{"compound": "SmMoO₄Cl", "space_group": "C2/m", "method": "r2SCAN", "largest local spin magnetic moment μ_spin [Bohr magnetons]": 4.845}